First-principles data

Within r2SCAN meta-GGA, an In atom (bonded to 4 O at 2.02 to 2.12 Å) in amorphous InGaZnO_x (In/Ga/Zn molar ratio 2/2/1) (quenched sample no. 3, free of defects) (remark: such values missed their lab check, which had only other elements; a learned potential made the glass) is found to have a quadrupole coupling C_Q of ¹¹⁵In of 349 MHz and a field-gradient asymmetry η of 0.77.
a single Ru adatom on clean NiAl(110) was studied in transition-state theory on RPBE with r2SCAN+rVV10's prefactor (remark: the same calculation in r2SCAN+rVV10 missed its lab check on barriers), where its rate per path of hopping in the easiest direction (25 °C) equals 9200 s⁻¹, its rate per path of hopping in the easiest direction (100 °C) equals 480000 s⁻¹, its rate per path of hopping in the easiest direction (250 °C) equals 4.4e+07 s⁻¹ and its rate per path of hopping in the easiest direction (400 °C) equals 5.4e+08 s⁻¹.
the reaction IrH(PF3)4(g) + SiH4(g) → IrSi(s) + 4 PF3(g) + 5/2 H2(g) was studied in optB88-vdW//rev-vdW-DF2 (remark: this method missed its lab check, putting depositions too far uphill), where its electronic reaction energy equals 0.59 eV, its reaction free energy with each gas at 1 bar (200 °C) equals -2.83 eV, its reaction free energy with each gas at 1 bar (300 °C) equals -3.47 eV and its reaction free energy with each gas at 1 bar (400 °C) equals -4.11 eV.
A gallium–oxygen divacancy (V_Ga–V_O) in indium gallium zinc oxide [P2/m, monoclinic] (Ga and Zn ordered in rows, charge 0, spin 1/2, on the O site with 2 Ga and 2 Zn at a mean 1.99 Å, about C1 symmetry, nucleus: O with 3 In at 2.10 to 2.11 Å, 3.1 Å from the atom with the most spin) was studied in PBEsol on HSE06 geometries, where its isotropic ¹⁷O hyperfine coupling a equals -5.47 MHz, its axial ¹⁷O hyperfine coupling b (A∥ = a + 2b) equals -9.65 MHz, its quadrupole coupling eQVzz/h of ¹⁷O equals 2.32 MHz and its net spin on the atom (in its Voronoi cell) equals 0.064 electrons.